DFT results

Crystal	Theory	Minimum adsorbate–surface Ni–Al distance [Å]	Longest Ni–C bond in the adsorbed species [Å]	C–C bond distance in the adsorbate [Å]
NiCp adsorbed on Al-terminated Ni2Al3(10-11)	rev-vdW-DF2	2.38	2.13	1.43